{"compound": "the gas-phase reaction Si(OCH3)3(CH2CH2CH3) + Si(OH)(OSiH3)3 → Si(OCH3)2(CH2CH2CH3)(OSi(OSiH3)3) + CH3OH", "system": "second reactant: a molecular model of a lone silanol; surface modeled: silica", "method": "transition-state theory with Eckart tunneling on r2SCAN-D4//ωB97X-D3(BJ)", "remark": "not checked against measurements", "log₁₀[k∞(100 °C)/(cm³ molec⁻¹ s⁻¹)]": -26.3, "log₁₀[k∞(200 °C)/(cm³ molec⁻¹ s⁻¹)]": -24.7, "log₁₀[k∞(300 °C)/(cm³ molec⁻¹ s⁻¹)]": -23.7, "log₁₀[k∞(400 °C)/(cm³ molec⁻¹ s⁻¹)]": -22.9}
{"compound": "gas-phase reaction HfCl4 + Si(OH)(CH3)(OSiH3)2 → Hf(OSi(CH3)(OSiH3)2)Cl3 + HCl", "system": "second reactant: a molecular model of a silanol beside a methyl; surface modeled: a low-k organosilicate", "method": "transition-state theory with Eckart tunneling on PW6B95-D3(BJ)//ωB97X-D3(BJ)", "remark": "not checked against measurements; another of the model's groups binds in the highest saddle, which may lie too low; overstated, as the saddle lies below the reactants", "log₁₀[k∞(100 °C)/(cm³ molec⁻¹ s⁻¹)]": -12.8, "log₁₀[k∞(200 °C)/(cm³ molec⁻¹ s⁻¹)]": -13.6, "log₁₀[k∞(300 °C)/(cm³ molec⁻¹ s⁻¹)]": -14.1, "log₁₀[k∞(400 °C)/(cm³ molec⁻¹ s⁻¹)]": -14.4}
{"compound": "the gas-phase ligand exchange Si(CH3)4 + Si2H6 → SiH(CH3)3 + CH3SiH2SiH3", "method": "transition-state theory with Eckart tunneling on PBE0-D3(BJ)//ωB97X-D3(BJ)", "remark": "not checked against measurements", "log₁₀[k∞(100 °C)/(cm³ molec⁻¹ s⁻¹)]": -53.4, "log₁₀[k∞(200 °C)/(cm³ molec⁻¹ s⁻¹)]": -45.1, "log₁₀[k∞(300 °C)/(cm³ molec⁻¹ s⁻¹)]": -39.7, "log₁₀[k∞(400 °C)/(cm³ molec⁻¹ s⁻¹)]": -35.9}
{"compound": "ZrCl4 + SiCl3 → ZrCl3 + SiCl4 (abstraction, gas phase)", "method": "transition-state theory with Eckart tunneling on ωB97M-V//ωB97X-D3(BJ)", "remark": "not checked against measurements", "log₁₀[k∞(100 °C)/(cm³ molec⁻¹ s⁻¹)]": -18.2, "log₁₀[k∞(200 °C)/(cm³ molec⁻¹ s⁻¹)]": -17.5, "log₁₀[k∞(300 °C)/(cm³ molec⁻¹ s⁻¹)]": -17.0, "log₁₀[k∞(400 °C)/(cm³ molec⁻¹ s⁻¹)]": -16.7}
{"compound": "the gas-phase abstraction PtCl2(CO)2 + CH3 → PtCl(CO)2 + CH3Cl", "method": "transition-state theory with Eckart tunneling on PW6B95-D3(BJ)//ωB97X-D3(BJ)", "remark": "not checked against measurements; strong spin-orbit coupling is left out", "log₁₀[k∞(100 °C)/(cm³ molec⁻¹ s⁻¹)]": -17.5, "log₁₀[k∞(200 °C)/(cm³ molec⁻¹ s⁻¹)]": -16.3, "log₁₀[k∞(300 °C)/(cm³ molec⁻¹ s⁻¹)]": -15.6, "log₁₀[k∞(400 °C)/(cm³ molec⁻¹ s⁻¹)]": -15.0}
{"compound": "gas-phase reaction C6H5NH2 + cyclo[OSiH2OSiH2OSiH2] → C6H5NHSiH2OSiH2OSiH2OH", "system": "second reactant: a molecular model of a siloxane ring of three Si; surface modeled: silica", "method": "transition-state theory with Eckart tunneling on ωB97M-V//ωB97X-D3(BJ)", "remark": "not checked against measurements", "log₁₀[k∞(100 °C)/(cm³ molec⁻¹ s⁻¹)]": -31.6, "log₁₀[k∞(200 °C)/(cm³ molec⁻¹ s⁻¹)]": -28.2, "log₁₀[k∞(300 °C)/(cm³ molec⁻¹ s⁻¹)]": -25.9, "log₁₀[k∞(400 °C)/(cm³ molec⁻¹ s⁻¹)]": -24.3}
{"compound": "the gas-phase protolysis WO2Cl2 + CH3OH → WO2(CH3O)Cl + HCl", "method": "transition-state theory with Eckart tunneling on ωB97M-V//ωB97X-D3(BJ)", "remark": "this method missed its lab check on rates", "log₁₀[k∞(100 °C)/(cm³ molec⁻¹ s⁻¹)]": -17.3, "log₁₀[k∞(200 °C)/(cm³ molec⁻¹ s⁻¹)]": -16.7, "log₁₀[k∞(300 °C)/(cm³ molec⁻¹ s⁻¹)]": -16.2, "log₁₀[k∞(400 °C)/(cm³ molec⁻¹ s⁻¹)]": -15.9}
{"compound": "gas-phase ligand exchange Rh(Me-amd)(CO)2 + BH3 → RhH(CO)2 + BH2N(C(CH3)(NCH3))(CH3)", "system": "Me-amd: N,N'-dimethylacetamidinate", "method": "transition-state theory with Eckart tunneling on r2SCAN-D4//ωB97X-D3(BJ)", "remark": "not checked against measurements; in ωB97M-V at 300 °C it's limited by collisions, so only an upper bound; overstated, as the saddle lies below the reactants; the pair may be trapped as a complex", "log₁₀[k∞(100 °C)/(cm³ molec⁻¹ s⁻¹)]": -9.2, "log₁₀[k∞(200 °C)/(cm³ molec⁻¹ s⁻¹)]": -9.2, "log₁₀[k∞(300 °C)/(cm³ molec⁻¹ s⁻¹)]": -9.1, "log₁₀[k∞(400 °C)/(cm³ molec⁻¹ s⁻¹)]": -9.1}